DFT results

Q: What does HSE06 give for the hafnium zirconium boride HfZrB4 (Pmmm) (remark: doubtful: it includes the strain energy of another functional's geometry)?
A: The formation enthalpy is -1.1 eV atom⁻¹.

Q: What does PBEsol give for intermetallic Ti2Cu (Fmmm)?
A: The volume is 15 Å³/atom.